Calculated properties

We ran PBE0-D3(BJ)//ωB97X-D3(BJ) on the gas-phase dissociative ionization e⁻ + SiHMeCl2 → SiMeCl2 + H⁺ + 2 e⁻ (remark: not checked against measurements) and found that its thermodynamic threshold energy at 0 K is 17.35 eV. We ran r²SCAN+rVV10 on the reaction AsH3(g) → AsH2* + H* (dissociative adsorption) at two neighbouring rebonded atoms at a step's foot (bare Si and bare Si) on otherwise H-passivated Si(001)-2×1 surface with rebonded SB steps (surface supercell of 4.73 nm²) and found that its d(As-Si) of the new bond, product is 2.38 Å and its d(H-Si) of the new bond, product is 1.49 Å. We ran r²SCAN+rVV10 on the reaction [C2H5O]* + Ru(dmbd)(CO)3 → [C2H5O]Ru(dmbd)(CO)2* + CO (Ru(dmbd)(CO)3 = tricarbonyl(2,3-dimethylbutadiene)ruthenium) at a full inhibitor layer of ethanol (bound by EtOH → C2H5O* + ½ H2; 5.7 per nm²) on bare Ru(0001) surface (supercell area of 1.57 nm²) (remark: not checked against measurements; other bonds change too; the separated products may be too high) and found that its ΔE, separated reactants → separated products is 0.82 eV. We ran harmonic transition-state theory on r²SCAN+rVV10//rev-vdW-DF2 on the reaction MoO(NH)Cl3* → MoONCl3* + H* on Mo/N-terminated β-Mo2N(001) (remark: the same calculation in rev-vdW-DF2 missed its lab check on barriers; a much lower path may exist) and found that its log10 of the forward rate constant in s⁻¹ at 200 °C is -4.6, its log10 of the forward rate constant in s⁻¹ at 300 °C is -1.3, its log10 of the forward rate constant in s⁻¹ at 400 °C is 1.0 and its lg(k_rev/s⁻¹) at 300 °C, site-normalised, unit coverages is 3.9. When the reaction O-H* + MoOF4 → O-MoOF3* + HF on amorphous HfO2 with 6.7 OH per nm² (1.19 nm² cell, gas at 10 Pa) is calculated with transition-state theory on HSE06-D3(BJ)//r²SCAN+rVV10 (remark: r2SCAN+rVV10 missed its lab check on sticking probabilities; includes a rearrangement of the surface; one patch of a glass that a learned potential made; the adsorbed molecule has a nearly broken bond; the products lie above the transition state; the saddle covers only part of the step), the Arrhenius activation energy of the surface reaction starting from the adsorbed state at 250 °C is 0.72 eV and the log10 of the forward rate constant from the adsorbed state (s⁻¹) at 250 °C is 6.0. When a free-standing [001] nanowire (d = 0.83 nm) of copper dialuminide (CuAl₂) [I4/mcm] (wire stoichiometry Al₁₂Cu₆, 18 atoms in the 1D unit cell) is calculated with r²SCAN (remark: this method missed its lab check on elements' work functions), the Φ is 4.62 eV. When the (Hᵢ + B_Si) complex in alpha-quartz silicon(IV) oxide [P3₂21] (lowest-energy structure taken separately for each charge) is calculated with HSE06 (remark: the supercell may bias an open shell's anisotropy; a charge isn't stable at this strain; not checked against measurements), the ΔE_form (+2% biaxial strain, (001) plane, q = +1, EF at VBM) is 113 meV. When the gas-phase dissociation GaMe(OEt)⁺ → GaMe + OEt⁺ (rearranged) is calculated with ωB97M-V//ωB97X-D3(BJ) (remark: not checked against measurements), the ΔE of dissociation at 0 K is 2.04 eV. When MoOCl₄ on the (110) surface of molybdenum precovered with 14.3 zinc atoms per nm² (A = 1.12 nm²) is calculated with optB88-vdW//rev-vdW-DF2 (remark: the same calculation in rev-vdW-DF2 missed its lab check on clean surfaces; an adsorbed state may be short-lived; it may split as it lands; it binds differently on the clean surface), the ΔΔE_ads vs. clean surface (positive = weaker binding) is 3.36 eV. When Hᵢ in cristobalite-like germanium(IV) selenide [I4̄2d] (Δμi = 0 for all elements, relative to the elemental phases) is calculated with r²SCAN+rVV10 with HSE06 band edges (remark: not checked against measurements), the formation energy ΔEf with the Fermi level at the center of the bandgap is 0.80 eV and the preferred defect charge q with the electron chemical potential at mid-gap is 1 e. When the reaction O-H* + HfCp(OMe)3 → O-Hf(C5H5)(OMe)2* + MeOH (HfCp(OMe)3 = (cyclopentadienyl)trimethoxohafnium) on (0001) surface of wurtzite CoO bearing 5.7 bridging OH groups per square nanometre, representing cobalt native oxide (supercell area of 1.40 nm²) is calculated with optB88-vdW//r²SCAN+rVV10 (remark: not checked against measurements; this method nearly closes the oxide's gap), the energy of the adsorbed products relative to the separated reactants is -1.85 eV, the ΔE, separated reactants → separated products is -1.07 eV and the gaseous product desorption energy is 0.78 eV. When a vacancy of O in bixbyite In2O3 [Ia-3] (charge +2) is calculated with r²SCAN, the Bader atomic charge at a single In site (distance to defect centre: 2.3 Å) is 1.84 e, the ⟨q_Bader⟩ over 2 In atoms at 2.4 Å from the defect centre is 1.87 e, the Bader atomic charge at a single In site (distance to defect centre: 2.5 Å) is 1.86 e, the ⟨q_Bader⟩ over 2 O atoms at 2.6 Å from the defect centre is -1.27 e, the ⟨q_Bader⟩ over 2 O atoms at 2.7 Å from the defect centre is -1.27 e and the Bader atomic charge at a single O site (distance to defect centre: 2.8 Å) is -1.28 e.